* Pb3GeO (Pm-3m): MACE-MPA-0 (machine-learned potential) bulk elastic modulus 70 GPa